| Crystal | System | Theory | Remark | ΔETS relative to the clean surface (gas-phase reference for both) [eV] |
|---|---|---|---|---|
| reaction RuCl2(CO)3* + H* → RuCl(CO)3* + HCl* on Ru/Si-terminated CsCl-type RuSi(110) precovered with 10.3 H per nm² | 0.97 nm² surface supercell | optB88-vdW//rev-vdW-DF2 | the same calculation in rev-vdW-DF2 missed its lab check on clean surfaces' barriers; the clean surface was searched harder than the layer | 1.60 |
| bond scission step SiH2I2* → SiH2I* + I* on the Co/Si-terminated (100) facet of CoSi decorated with Co adatoms at 20.5 nm⁻² | 1.17 nm² surface supercell | optB88-vdW//rev-vdW-DF2 | the same calculation in rev-vdW-DF2 missed its lab check on clean surfaces' barriers; it binds differently on the clean surface; further bonds break past the saddle | 0.93 |
| reaction MoCp2Cl2* → Mo(cyclo[CCHCHCHCH])CpCl2* + H* on Mo(110) precovered with 9.1 CO per nm² | 1.75 nm² surface supercell | r²SCAN+rVV10//rev-vdW-DF2 | the same calculation in rev-vdW-DF2 missed its lab check on clean surfaces' barriers; it binds differently on the clean surface | 1.79 |
| the reaction Ru(dmpd)2* → Ru(CH3C(CH)CHC(CH2)CH3)(dmpd)* + H* on Ru(10-15) precovered with 5.9 NH per nm² | 1.69 nm² cell, dmpd: 2,4-dimethylpentadienyl | rev-vdW-DF2 | this method missed its lab check on clean surfaces' barriers; the layer rearranges into a higher form than its reference, and a lower one may exist; the search may have missed a lower arrangement of the layer; it binds differently on the clean surface | 3.19 |
| the reaction H2* → 2 H* on Ir(211) precovered with 9.1 H per nm² | 1.09 nm² cell | optB88-vdW//rev-vdW-DF2 | the same calculation in rev-vdW-DF2 missed its lab check on clean surfaces' barriers; a stray imaginary mode, so a lower structure may lie near; the saddle is mainly another motion than the bond's breaking; the clean surface's value is doubtful | 0.00 |
| the reaction AlH3(N(CH3)3)* → AlH3* + N(CH3)3* on Rh(111) precovered with 11.9 Al per nm² | 1.01 nm² cell | optB88-vdW//rev-vdW-DF2 | the same calculation in rev-vdW-DF2 missed its lab check on clean surfaces' barriers; the barrier may be too high, as the path starts above the reactants' lowest state; the saddle has no imaginary mode on a rigid slab; the surface itself rearranges; the layer rearranges into a higher form than its reference, and a lower one may exist; the search may have missed a lower arrangement of the layer; the clean surface was searched harder than the layer; the saddle is mainly another motion than the bond's breaking; further bonds break past the saddle | 1.25 |
| reaction Co(CO)3(NO)* → Co(CO)2(NO)* + CO* on Si-terminated CoSi2(111) whose surface already holds 2.7 N(CH3)2 per nm² | 1.12 nm² surface supercell | rev-vdW-DF2 | this method missed its lab check on clean surfaces' barriers; DFT didn't follow the whole path; the clean surface's value is doubtful; it binds differently on the clean surface | -0.28 |
| dissociation of adsorbed Ti(C6H6)2 into adsorbed Ti(C6H6) and C6H6 on the Si-terminated (111) surface of C54 TiSi2 carrying 7.7 CH3 per nm² | 1.82 nm² surface supercell | optB88-vdW//rev-vdW-DF2 | the same calculation in rev-vdW-DF2 missed its lab check on clean surfaces' barriers; the surface itself rearranges; it binds differently on the clean surface; the clean surface's value is doubtful | 1.49 |
| the reaction Ru(chd)(CO)3* → Ru(cyclo[CH2CHCHCHCHCH])(CO)3* + H* on Al-terminated RuAl(100) precovered with 16.1 H per nm² | 1.61 nm² cell, chd: 1,3-cyclohexadiene | rev-vdW-DF2 | this method missed its lab check on clean surfaces' barriers; it binds differently on the clean surface | -0.32 |
| reaction Pt(CH3)3(Cp)* → Pt(cyclo[CCHCHCHCH])(CH3)3* + H* on Si-terminated PtSi(011) (axes b < a < c) precovered with 5.7 Cl per nm² | 1.58 nm² surface supercell | RPBE//rev-vdW-DF2 | the surface itself rearranges; the layer rearranges into a higher form than its reference, and a lower one may exist; it binds differently on the clean surface | 1.70 |
| elementary step SiHCl3* → SiHCl2* + Cl* on the Si-terminated (10-12) surface of NbSi2 at a preadsorbed Si coverage of 13.7 nm⁻² | 1.53 nm² surface supercell | RPBE//rev-vdW-DF2 | the layer has a lower arrangement that the search missed; the clean surface's value is doubtful; it binds differently on the clean surface | 0.90 |